DFT results

| crystal | space group | system | theory | remark | result |
|---|---|---|---|---|---|
| ScY2LaP4 | P2/m | silicon incorporated on the phosphorus sublattice (Si(P)) (next to 1 La, 2 Sc and 3 Y), on 1 of 16 sublattice sites | DFT-r2SCAN | - | near-Fermi-level density of states (DOS, window half-width ≈ 0.4 eV) 0.211 states/eV per atom |
| GaCr8Ta3 | P3m1 | neutral vacant chromium site (Va(Cr)) (site 2 of 4), 36-atom simulation cell | r2SCAN-L | - | near-Fermi-level density of states (DOS, window half-width ≈ 0.4 eV) 0.904 states/eV per atom |
| ScNi4Ga | F-43m | Mn substituting for Ni, 1 in 16 | r2SCAN+rVV10 | - | near-Fermi-level density of states (DOS, window half-width ≈ 0.4 eV) 0.687 states/eV per atom; spin polarization ratio near the Fermi energy 0.30 %; net μ_spin per cell 4.025 μ_B; largest local magnetic moment (spin contribution) 3.263 μ_B |
| Al3Cu2Ru | P4/mmm | neutral vacant ruthenium site (Va(Ru)), 24-atom simulation cell | DFT-HSE06 | doubtful | near-Fermi-level density of states (DOS, window half-width ≈ 0.4 eV) 0.225 states/eV per atom |
| Cu3CaS3 | R-3 | neutral sulfur interstitial (S(i)), 28-atom simulation cell | vdW-DF-C09 | - | near-Fermi-level density of states (DOS, window half-width ≈ 0.4 eV) 0.536 states/eV per atom |
| Ni3In | Pm-3m | Bi substituting for In, 1 in 8 | DFT-r2SCAN | - | near-Fermi-level density of states (DOS, window half-width ≈ 0.4 eV) 0.723 states/eV per atom; spin polarization ratio near the Fermi energy -47.03 %; net μ_spin per cell 6.422 μ_B; largest local magnetic moment (spin contribution) 0.353 μ_B |
| CoRu5Nb3Ta | Cm | - | DFT-PBEsol | - | near-Fermi-level density of states (DOS, window half-width ≈ 0.4 eV) 0.658 states/eV per atom; enthalpy of mixing ΔH_mix from the C2/m end members Nb4Ru5Co and Ta4Ru5Co -2.339 meV/atom |
| Ga6PdBa | P4/mmm | neutral vacant gallium site (Va(Ga)) (next to 5 Ga), 32-atom simulation cell | DFT-PBEsol | - | near-Fermi-level density of states (DOS, window half-width ≈ 0.4 eV) 0.376 states/eV per atom |